the reaction NH* + O* → OH* + N* on Si-terminated CoSi2(111) precovered with 16.1 Si per nm² (1.12 nm² cell) was studied in RPBE//rev-vdW-DF2 (remark: not checked against measurements; the surface itself rearranges), where its reaction energy relative to isolated adsorbed species, without coadsorbate interactions equals -0.39 eV.